Formula & Space group & System & Method & Result \\
\hline
O3W & P21/c & bismuth substitutional on tungsten & HSE06 hybrid DFT & nearest-neighbour Bi–O distance, charge state +3 1.96 Å; displacement of Bi from the lattice site in charge state +3 0.50 Å; nearest-neighbour Bi–O distance, charge state +1 2.11 Å; displacement of Bi from the lattice site in charge state +1 0.43 Å; nearest-neighbour Bi–O distance, charge state -1 1.98 Å; displacement of Bi from the lattice site in charge state -1 0.07 Å \\
MgO & - & bismuth substitutional on magnesium & DD-RSH-CAM & nearest-neighbour Bi–O distance, charge state -3 2.21 Å; displacement of Bi from the lattice site in charge state -3 0.81 Å \\